crystal	symmetry	case	method	remark	result
La₃RuSn(010) surface	P2₁/m	10.9 Å thick layer	GGA-PBEsol	-	surface energy 1.05 J/m²
NaBaAgSnSe₄	I4̄	-	PET-MAD-S 1.6 (machine-learned potential)	-	lowest Γ-point phonon frequency excluding acoustic modes (imaginary reported as negative) 33.48 1/cm
BeZnTe₂	P3m1	-	HSE06 hybrid DFT	-	conduction-band effective mass 0.36 m_0
NbVCu₄	C2/m	-	GGA-PBEsol	doubtful: it relaxed to a cell whose proportions differ from the given one's by over 8%	average volume per atom 12.7 A^3/atom
CdZn₅SSe₅	Cm	-	r2SCAN meta-GGA	-	lattice constant a 14.96 angstrom; length of lattice vector b 4.012 angstrom; unit-cell edge length c 9.606 angstrom
Ba₆Au₂Al	Fmmm	neutral missing Ba atom (9-fold site), cell size N_atoms = 27	r2SCAN meta-GGA	-	N(E) within ~0.4 eV of EF 0.858 states/eV per atom
Ca₄Cu₃Al	Pmm2	Ag incorporated on the Cu sublattice (site 1 of 3), 1 in every 12 substituted	PET-OMAD-S (machine-learned potential)	-	substitutional energy -0.36 eV
Co₃PtNi₂(110) surface	C2/m	9.7 Å thick layer	r2SCAN meta-GGA	-	surface energy 2.40 J/m²
Ga₉Al₁₆Pb₂P₁₈As₉	Imm2	middle dopant pair	GGA-PBEsol	doubtful	M_tot per cell 0.354 Bohr magnetons; maximum spin magnetic moment on a single atom 0.019 Bohr magnetons
Sn₃SiO₈	P3	-	WC	doubtful: it includes the strain energy of another functional's geometry	mixing energy relative to SiO₂ and SnO₂ in the P6322 structure 11.84 meV atom⁻¹
HfNbCS	P6̄m2	-	GGA-PBEsol	-	N(E) within ~0.2 eV of EF 0.337 states/eV per atom; G_VRH 129.3 GPa; Hill-averaged Young's modulus 320.4 GPa; single-crystal elastic constant C11 349.8 GPa; single-crystal elastic constant C12 104.3 GPa; single-crystal elastic constant C13 144.5 GPa
In₃GaSeS₃	Pm	neutral missing In atom (next to 1 In, 2 S and 1 Se), cell size N_atoms = 32	v2-sregTM	-	M_tot per cell 1.001 Bohr magnetons; maximum spin magnetic moment on a single atom 0.387 Bohr magnetons
YRhPtSi₂	I4̄m2	neutral missing Si atom, cell size N_atoms = 25	r2SCAN+D3(BJ)	-	N(E) within ~0.4 eV of EF 0.457 states/eV per atom
Pt2Cu	Cmcm	(001) surface, 9.7 Å film	r2SCAN+SOC	-	surface energy 2.10 J/m²
Sc2In3	P4/m	neutral In vacancy (next to 8 In and 4 Sc), 30-atom cell, Sc-rich	GGA-PBEsol	-	defect formation energy 0.22 eV
Nb₂Cu	-	(001)-oriented slab, ~9 Å thick	v2-sregTM	-	WF 3.77 eV
MgZn₃O₄	Cc	Ga incorporated on the Zn sublattice (site 3 of 3), 1 in every 12 substituted	r2SCAN meta-GGA	-	substitutional energy 0.18 eV
Au3Cu7	C2/m	(100) surface, 19.9 Å film	GGA-PBEsol	-	WF 4.73 eV
BaRhSbO6	P312	S substituting for O, 5.56% S	HSE06 hybrid DFT	-	computed largest gap near EF 1.350 eV; computed E_LUMO − E_HOMO 1.165 eV; M_tot per cell 6 Bohr magnetons; maximum spin magnetic moment on a single atom 1.158 Bohr magnetons
Ga₅P₂As₂Sb	Cm	-	GGA-PBEsol	-	average volume per atom 22.7 A^3/atom
Nb2AsP	Cm	Hf substituting for Nb (site 3 of 6), 16.7% Hf	optB88-vdW	-	N(E) within ~0.4 eV of EF 0.521 states/eV per atom
Zr₄Se₇S	R3m	-	GFN1-xTB (tight binding)	-	bulk modulus K 26 GPa
Ga₂AlB₂As₅(010) surface	Cm	3.7 Å thick layer	HSE06 hybrid DFT	-	average distance from each atom to its closest neighbor 2.156 angstrom; film thickness measured between the outermost atomic centers 3.070 angstrom; closest atom–atom distance 1.980 angstrom
CdI2-type hafnium diselenide	-	Re incorporated on the Hf sublattice, 1 in every 18 substituted	r2SCAN+rVV10	-	lattice constant a 3.744 angstrom; unit-cell edge length c 6.200 angstrom; average distance from the dopant site to its 6 nearest neighbors 2.586 angstrom; ΔV_atom/V_atom -0.722 %
Pb₄SSe₂Te(112̄0) surface	R3m	4.3 Å thick layer	PET-OMat-S (machine-learned potential)	-	surface energy 0.17 J/m²
Pd₅CuGa₆	Cmmm	-	r2SCAN+D3(BJ)	-	formation energy -0.49 eV/atom
LaNi2O4	C2/c	Zr substituting for La, 1 in 4	r2SCAN50	-	computed largest gap near EF 3.652 eV; computed E_LUMO − E_HOMO 3.652 eV; M_tot per cell 3 Bohr magnetons; maximum spin magnetic moment on a single atom 1.265 Bohr magnetons
HfW₂RuO₈(010) surface	Cmm2	10.3 Å thick layer	PBEsol+DMFT	-	largest screened d-shell local moment in the paramagnetic phase 0.125 Bohr magnetons; maximum instantaneous local moment of a d shell 1.277 Bohr magnetons
Ti₂MoFe	P4/mmm	-	GGA-PBEsol	-	lowest Γ-point phonon frequency excluding acoustic modes (imaginary reported as negative) 161.4 1/cm
Pd₅Sn(110) surface	C2/m	10.8 Å thick layer	WC	doubtful: it includes the strain energy of another functional's geometry	surface energy 1.72 J/m²
TaMo₃S₆Te₂	Cm	-	r2SCAN meta-GGA	doubtful: it includes the strain energy of another functional's geometry	formation energy -0.84 eV/atom
HfVS₄	P3̄m1	Ti incorporated on the vanadium sublattice, 1 in every 6 substituted	HSE06+D3(BJ)	-	N(E) within ~0.4 eV of EF 0.051 states/eV per atom; spin polarization P close to the Fermi level 57.61 %; M_tot per cell 5.003 Bohr magnetons; maximum spin magnetic moment on a single atom 1.161 Bohr magnetons